First-principles data

crystal, space group, system, method, ⁶⁹Ga quadrupole coupling constant [MHz], EFG asymmetry (V_xx − V_yy)/V_zz, local spin population from Voronoi analysis [electrons], N_s↑ − N_s↓ in the atom's PAW sphere [electrons], local p-channel spin population (PAW-sphere projection) [electrons], d-orbital spin population in the atom's PAW sphere [electrons]
wurtzite GaN, #186, "Li-Mn pair (Liᵢ–Mn_Ga), charge +1, spin 2, about C1 symmetry, nucleus: Ga with 4 N at 1.89 to 2.01 Å and 1 Li at 2.33 Å, 3.4 Å from the atom with the most spin", hybrid DFT (HSE06), -24.1, 0.54, 0.008, 0.004, 0.005, 0.001
monoclinic Ga₂O₃, -, "Cl-Ca pair (ClO–CaGa), charge +1, spin 1/2, on the O site with 3 Ga at a mean 1.91 Å and the Ga site with 6 O at a mean 2.00 Å, about C1 symmetry, nucleus: Ga with 4 O at 1.81 to 1.91 Å, 1.91 Å from the atom with the most spin", hybrid DFT (HSE06), 31.7, 0.40, -0.005, -0.005, -0.009, 0.006